Simulation summary

Within r2SCAN meta-GGA, In3SnGeSbAs2 (R3m) is found to have a density of 5.54 g/cm³, an energy above competing phases of 40 meV/atom, a cohesive energy of 3.04 eV/atom and a states at Fermi level of 0.02 per eV per atom.